formula; space group; method; bulk modulus [GPa]
MgBe2P2; P-3m1, trigonal; PET-OMAD-S (machine-learned potential); 90
IrRuGe4; P4/mmm, tetragonal; MACE-MPA-0 (machine-learned potential); 139
Pb3CdS2Se2; R-3m, rhombohedral; DFT-PBEsol; 62
Sc3CuAl2; P4/mmm, tetragonal; SevenNet-l3i5 (machine-learned potential); 84
YTa2Rh3; P4/mmm, tetragonal; BEEF-vdW; 144
ordered Mg0.5Zn0.5TlF3; Fm-3m, cubic; PET-MAD-S 1.6 (machine-learned potential); 78
NbWSe4; P2/m, monoclinic; GFN1-xTB (tight binding); 48
PbAg2Se2; P-3m1, trigonal; PET-OMAD-S (machine-learned potential); 58